First-principles data

At the r2SCAN + T-matrix and Boltzmann transport level, the point defect Be_Ga in indium gallium zinc oxide (space group R3m) (orientationally averaged, ordered configuration, 1×10²⁰ cm⁻³ defects in the -1 charge state, without scattering by free carriers) (remark: this method missed its lab check on dopants that give free carriers; the defect's scattering is probably a little low; the real, disordered material conducts heat much less well) shows a lattice contribution to thermal conductivity at 300 K including boundary scattering with Lb = 20 nm of 4.93 W/(m·K), a lattice contribution to thermal conductivity at 300 K including boundary scattering with Lb = 100 nm of 8.51 W/(m·K) and a lattice contribution to thermal conductivity at 300 K including boundary scattering with Lb = 1000 nm of 14.5 W/(m·K). At the r2SCAN+rVV10 level, a Si atom (in Cl3Si2; bonded to Si, and to 3 O of the surface) of the adsorbed product of the step O-H* + (O)2Si(SiCl3)Cl* → (O)3Si(SiCl3)* + HCl (earlier: Si2Cl6 binds at O-H and loses Cl as HCl, then the grafted group loses Cl as HCl to another O-H; SiCl3 = trichlorosilyl) on amorphous SiO2 with 4.1 OH per nm² (coverage 0.69 per nm²) (remark: one small patch, and a learned potential made the glass; the surface is metastable, as it has a lower form; the product may have lower forms) shows a bonded Si–Si distance of 2.32 Å, a minimum Si–O bond distance to the substrate of 1.65 Å, a longest adsorbate–surface Si–O bond of 1.70 Å and a height above the topmost non-hydrogen atom of the adsorbate-free surface of -0.1 Å.